Calculations on a top Al atom (originally bonded to 3 F and 3 O) carrying 3 Br (the surface has 3 F fewer) on fluorinated alpha-Al2O3(0001), 10.2 F/nm² (rebuilt surface structure, A_cell = 1.37 nm²) with r²SCAN+rVV10 (remark: a state may be metastable; the starting site has a lower form; the surface has many rebuilt forms, and lower ones may exist) yield a net Bader charge on the Al atom of 2.50 e, a total Bader charge of the ligands of -2.32 e, an outward atomic displacement of Al of -0.01 Å, a length of the shortest bond between Al and a surface atom of 1.83 Å and a number of surface bonds retained by the Al atom of 3.